First-principles data

- Pa3As in Pm-3m: DFT (PBE) net magnetic moment μ 0.0 μB per atom
- CaLaIr2P in C2, (11-1) surface: RPBE dissociative adsorption barrier of gas-phase N2 (RPBE) 0.21 eV, RPBE energy barrier for N2 dissociation from the molecularly adsorbed state 1.20 eV, ETS for N2 dissociation in RPBE 0.21 eV, DFT-RPBE adsorption energy Ead of molecularly adsorbed N2 -0.99 eV, RPBE dissociative adsorption energy of N2 (adjacent fragments) -0.31 eV
- WIr2(001) slab in Cmcm: learned potential, on a structure that it relaxed and DFT didn't adsorption energy of atomic nitrogen with the structure optimized and evaluated by a machine-learning potential -0.99 eV, adsorption energy of atomic oxygen with the structure optimized and evaluated by a machine-learning potential -0.38 eV, nitrogen adsorption energy minus oxygen adsorption energy with structures relaxed and evaluated by a machine-learning potential -0.61 eV
- threefold O beside Nb and Mg in HfO2 at Δμ(O) = −4.5 eV: VASP (PBEsol, Makov-Payne) first-electron lattice relaxation energy E_rel 0.695 eV, first-electron optical trap depth 1.28 eV, binding energy 0.594 eV
- Y2O2(SeO3) in Pnma: r²SCAN+rVV10 net magnetic moment μ 0.0 μB per atom
- ZnBeS2 in P3m1: r²SCAN+rVV10 crystal density 3.42 g/cc, decomposition energy ΔEd (compound minus competing phases) 55 meV/atom, cohesive energy (E_coh) 3.98 eV per atom
- B2 rhodium aluminide in Pm-3m: DFT (r2SCAN) computed bandgap energy 0.0 eV
- CsRbH2 in P4/mmm: r²SCAN+rVV10 cell volume per atom 24 Å3/atom